DFT results

[HSE06] MgZrSb (I4/mmm), (001) slab, 7.4 Å film (remark: doubtful: it includes the strain energy of another functional's geometry): specific surface energy = 0.56 J/m^2
[HSE06] VW3CN3 (P3m1), (11-20) slab, 4.3 Å film (remark: doubtful: it includes the strain energy of another functional's geometry): specific surface energy = 3.02 J/m^2
[PET-MAD-S 1.6 (machine-learned potential)] SrZn2F6 (P-31m), (11-20) slab, 8.0 Å film: specific surface energy = 0.63 J/m^2
[r2SCAN] Ti5Mo (P-1), (001) surface, 13.2 Å film: specific surface energy = 1.97 J/m^2
[PBEsol] TiNb2Ru3 (P-3m1), (11-20) slab, 6.6 Å film: specific surface energy = 2.31 J/m^2
[LDA] NbGaF6 (Fm-3m), (001) slab, 9.0 Å film (remark: doubtful: it includes the strain energy of another functional's geometry): specific surface energy = 0.03 J/m^2
[PET-OMAD-S (machine-learned potential)] Ti2NbMoC4 (R-3m), (11-20) surface, 7.7 Å film: specific surface energy = 3.38 J/m^2
[r2SCAN] Ca9In4 (I4/m), (101) surface, 4.9 Å film: specific surface energy = 0.58 J/m^2
[HSE06] Ta2NbAl2 (P4/mbm), (100) slab, 13.9 Å film (remark: doubtful: it includes the strain energy of another functional's geometry): specific surface energy = 2.88 J/m^2
[MACE-MPA-0 (machine-learned potential)] LiAgSO4 (I-4), (100) slab, 10.1 Å film: specific surface energy = 0.29 J/m^2
[HSE06] ZrRuAl (Cmcm), (100) surface, 8.2 Å film (remark: doubtful: it includes the strain energy of another functional's geometry): specific surface energy = 2.10 J/m^2
[HSE06] SrAu6Si (R-3m), (10-10) slab, 9.7 Å film (remark: doubtful: it includes the strain energy of another functional's geometry): specific surface energy = 0.51 J/m^2
[PBEsol] HfTiCu3 (P4/nmm), (100) slab, 4.8 Å film: specific surface energy = 2.26 J/m^2
[r2SCAN] GaAl4P2Sb3 (Cm), (010) slab, 6.2 Å film: specific surface energy = 0.73 J/m^2
[r²SCAN+SOC] BaSrPd2P2 (P-3m1), (11-20) slab, 8.3 Å film: specific surface energy = 0.99 J/m^2
[LDA] δ-lithium metaaluminate, (110) slab, 5.5 Å film (remark: doubtful: it includes the strain energy of another functional's geometry): specific surface energy = 2.17 J/m^2
[r2SCAN] Co3CuAl2 (P4mm), (110) surface, 5.9 Å film: specific surface energy = 1.75 J/m^2
[optB88-vdW] Ti2GaC (R3m), (11-20) surface, 4.6 Å film (remark: doubtful: it includes the strain energy of another functional's geometry): specific surface energy = 2.48 J/m^2
[PET-OMat-S (machine-learned potential)] Ta2Ni3 (P4/nmm), (100) slab, 9.4 Å film: specific surface energy = 2.81 J/m^2
[LDA] RuCuAl3 (I4mm), (110) slab, 4.4 Å film (remark: doubtful: it includes the strain energy of another functional's geometry): specific surface energy = 1.79 J/m^2
[HSE06] Al3B2As5 (Imm2), (100) surface, 3.7 Å film: specific surface energy = 0.61 J/m^2
[PET-OMat-S (machine-learned potential)] Y5InSe4 (I4/m), (110) slab, 12.9 Å film: specific surface energy = 0.62 J/m^2
[PBEsol] Y3NiIn3Sn2 (P-62m), (10-10) slab, 6.5 Å film: specific surface energy = 0.93 J/m^2
[HISS+SOC] Bi3GaO6 (P2_1/c), (001) slab, 16.2 Å film (remark: doubtful: it includes the strain energy of another functional's geometry): specific surface energy = 0.50 J/m^2